r2SCAN meta-GGA predicts that Pb2B2O5 (space group #1) has a ΔE_hull of 0.0 meV atom⁻¹, an E_coh per atom of 5.64 eV/atom, a mass density of 7.04 g/cc and a formation energy E_f calculated with spin–orbit coupling (SOC) of -1.994 eV/atom.

r2SCAN+rVV10 gives InCdBr3 (space group #62) a ΔE_hull of 0.0 meV atom⁻¹, an E_coh per atom of 2.61 eV/atom and a mass density of 5.27 g/cc.